{"formula": "reaction of F⁻ with SiH3-SiH3 in water breaking the Si-Si bond (cluster model of Si)", "case": "2 further explicit waters, etchant at 1 mol/L, associative path", "xc": "DLPNO-CCSD(T)/CBS//B3LYP-D4 plus ωB97M-V/SMD solvation", "remark": "this method missed its lab check; no saddle was found, so a constrained structure stands in for it", "TS3 free energy referenced to the free reactants (Si-O bond making, 25 °C) [kJ/mol]": 75.7}
{"formula": "Si–N bond scission by N(CH3)4⁺/OH⁻ in water for the Si(NHSiH3)(NH2)2-NHSiH3 cluster model of silicon nitride", "case": "3 further explicit waters, etchant at 1 mol/L, its parts already together, associative path", "xc": "PBE0-D3(BJ)/SMD//B3LYP-D4", "remark": "this method missed its lab check; in ωB97M-V/SMD it lies below a neighboring minimum, so is no barrier from that side", "ΔG(separated reactants → Si-N cleavage TS3) at 25 °C [kJ/mol]": 44.4}
{"formula": "Si–O bond cleavage in SiF3-OSiH3 (a cluster model of SiO2) by HF in aqueous solution", "case": "1 further explicit water, etchant at 1 mol/L, associative path", "xc": "r2SCAN-D4/SMD//B3LYP-D4", "remark": "this method missed its lab check; no saddle was found, so a constrained structure stands in for it", "ΔG(separated reactants → Si-O cleavage TS3) at 25 °C [kJ/mol]": 31.4}
{"formula": "Si–H bond breaking in the native-oxide-on-silicon model Si(OSiH3)2(SiH3)–H by the OH⁻ anion and N(CH3)4⁺ cation in aqueous solution", "case": "3 further explicit waters, etchant at 1 mol/L, its parts already together, associative path", "xc": "ωB97M-V/C-PCM//B3LYP-D4", "remark": "this method missed its lab check; in ωB97M-V/SMD it lies below a neighboring minimum, so is no barrier from that side", "Gibbs energy ΔG of transition state 3 (hydrogen transfer step) with respect to infinitely separated reactants at 25 °C [kJ/mol]": -4.3}
{"formula": "aqueous cleavage of the Si-O bond of Si-OH at a corner of the cage Si4O6, whose other corners bear H (a cluster model of SiO2) by HF", "case": "3 further explicit waters, etchant at 1 mol/L, associative path", "xc": "LC-ωPBE-D3(BJ)/SMD//B3LYP-D4", "remark": "this method missed its lab check", "ΔG(separated reactants → Si-O cleavage TS3) at 25 °C [kJ/mol]": 44.0}
{"formula": "the aqueous cleavage of the Si-O bond of SiF3-OTi(OH)3 (a cluster model of a silicate of Ti) by water", "case": "3 further explicit waters, in pure water, associative path", "xc": "LC-ωPBE-D3(BJ)/SMD//B3LYP-D4", "remark": "this method missed its lab check; the vibrations don't confirm a saddle; includes the metal's uptake of water; the metal may hold too few waters; forms with a further bridge, which can be much lower, were left out", "ΔG(separated reactants → Si-O cleavage TS3) at 25 °C [kJ/mol]": 47.4}
{"formula": "the aqueous cleavage of the Zr-O bond of ZrF3-OZr(OH)3 (a cluster model of ZrO2) by H2O2 (keeping its O-O bond)", "case": "3 further explicit waters, etchant at 1 mol/L, a path on which the metal first binds the new group", "xc": "r2SCAN-D4/SMD//B3LYP-D4", "remark": "this method missed its lab check; in ωB97M-V/SMD it lies below a neighboring minimum, so is no barrier from that side; includes the metal's uptake of water; the metal may hold too few waters; forms with a further bridge, which can be much lower, were left out", "Gibbs energy ΔG of transition state 3 (hydrogen transfer step) with respect to infinitely separated reactants at 25 °C [kJ/mol]": -120.6}
{"formula": "the aqueous cleavage of the Si-N bond of SiF3-N(CH3)SiH3 (a cluster model of SiCN) by OH⁻", "case": "3 further explicit waters, etchant at 1 mol/L, associative path", "xc": "DLPNO-CCSD(T)/CBS//B3LYP-D4 plus ωB97M-V/SMD solvation", "remark": "this method missed its lab check; in ωB97M-V/SMD it lies below a neighboring minimum, so is no barrier from that side", "Gibbs energy ΔG of transition state 3 (hydrogen transfer step) with respect to infinitely separated reactants at 25 °C [kJ/mol]": -20.2, "ΔG‡ of TS4 (Si–N bond scission) measured from the separated reactants at 25 °C [kJ/mol]": -42.9}
{"formula": "silicon nitride wet-etch step in which aqueous HF with HCl breaks the Si-N bond of the model cluster Si(NHSiH3)F2-NHSiH3", "case": "3 further explicit waters, etchant at 1 mol/L, its parts already together, associative path", "xc": "r2SCAN-D4/SMD//B3LYP-D4", "remark": "this method missed its lab check", "TS3 free energy referenced to the free reactants (Si-O bond making, 25 °C) [kJ/mol]": -4.7, "ΔG for forming the fourth intermediate, an adduct, from the isolated reactants at 25 °C [kJ/mol]": -77.1, "ΔG_TS4 relative to the sum of the isolated reactants (H transfer, T = 25 °C) [kJ/mol]": -64.7, "free energy of intermediate 5 (adduct) at 25 °C with respect to the separated reactants [kJ/mol]": -65.7, "G_rel of the 5th TS (Si-N bond scission, T = 25 °C, referenced to separated reactants) [kJ/mol]": -21.2, "G_rel of the product complex (25 °C, reference: infinitely separated reactants) [kJ/mol]": -72.1}
{"formula": "wet-chemical scission of the tin silicate model compound Sn(OH)3–OSi(OH)3 at its Sn–O linkage by HF combined with H3O⁺ in aqueous medium", "case": "3 further explicit waters, etchant at 1 mol/L, its parts already together, a path on which the metal first binds the new group", "xc": "r2SCAN-D4/SMD//B3LYP-D4", "remark": "this method missed its lab check; includes the metal's uptake of water; the metal may hold too few waters; forms with a further bridge, which can be much lower, were left out", "ΔG(separated reactants → Sn-O cleavage TS3) at 25 °C [kJ/mol]": -32.6}
{"formula": "aqueous cleavage of the Si-P bond of SiH2(OH)-PH2 (a cluster model of phosphorus-doped silicon) by F⁻ with NH4⁺", "case": "3 further explicit waters, etchant at 1 mol/L, its parts already together, associative path", "xc": "PBE0-D3(BJ)/SMD//B3LYP-D4", "remark": "this method missed its lab check; in ωB97M-V/SMD it lies below a neighboring minimum, so is no barrier from that side", "Gibbs energy ΔG of transition state 3 (hydrogen transfer step) with respect to infinitely separated reactants at 25 °C [kJ/mol]": 24.4}
{"formula": "the aqueous cleavage of the Ga-P bond of Ga(OH)2(H2O)-PH2 (a cluster model of GaP) by H3PO4", "case": "no further explicit waters, etchant at 1 mol/L, a path on which the metal first binds the new group", "xc": "ωB97M-V/C-PCM//B3LYP-D4", "remark": "this method missed its lab check; no saddle was found, so a constrained structure stands in for it; in ωB97M-V/SMD it lies below a neighboring minimum, so is no barrier from that side; includes the metal's uptake of water; the metal may hold too few waters", "ΔG(separated reactants → Ga-P cleavage TS3) at 25 °C [kJ/mol]": -23.1}
{"formula": "water-induced Si–O bond scission in aqueous Si(OSiH3)(OH)2-OSiH3 (a molecular model of SiO2)", "case": "4 further explicit waters, in pure water, associative path", "xc": "ωB97M-V/SMD//B3LYP-D4", "remark": "this method missed its lab check; in ωB97M-V/SMD it lies below a neighboring minimum, so is no barrier from that side", "Gibbs energy ΔG of transition state 3 (hydrogen transfer step) with respect to infinitely separated reactants at 25 °C [kJ/mol]": 75.1}
{"formula": "the aqueous cleavage of the Si-N bond of Si(CH2SiH3)(OH)2-NHSiH3 (a cluster model of SiCN) by water (helped by NH3)", "case": "3 further explicit waters, etchant at 1 mol/L, associative path", "xc": "ωB97M-V/SMD//B3LYP-D4", "remark": "this method missed its lab check; in ωB97M-V/SMD it lies below a neighboring minimum, so is no barrier from that side", "ΔG(separated reactants → Si-N cleavage TS3) at 25 °C [kJ/mol]": 34.4}
{"formula": "the aqueous cleavage of the Si-N bond of Si(NHSiH3)2(NH2)-NHSiH3 (a cluster model of silicon nitride) by OH⁻ with N(CH3)4⁺", "case": "3 further explicit waters, etchant at 1 mol/L, its parts already together, associative path", "xc": "PBE0-D3(BJ)/SMD//B3LYP-D4", "remark": "this method missed its lab check; in ωB97M-V/SMD it lies below a neighboring minimum, so is no barrier from that side", "ΔG(separated reactants → Si-N cleavage TS3) at 25 °C [kJ/mol]": 42.9}
{"formula": "the aqueous cleavage of the Si-Si bond of Si(OSiH3)2(SiH3)-SiH3 (a cluster model of silicon under its native oxide) by F⁻", "case": "3 further explicit waters, etchant at 1 mol/L, associative path", "xc": "r2SCAN-D4/SMD//B3LYP-D4", "remark": "this method missed its lab check", "TS3 free energy referenced to the free reactants (Si-O bond making, 25 °C) [kJ/mol]": 57.8, "Gibbs free energy change ΔG from the free reactants to the 3rd intermediate (bond broken, central atom bearing a new group) at 25 °C [kJ/mol]": 51.0}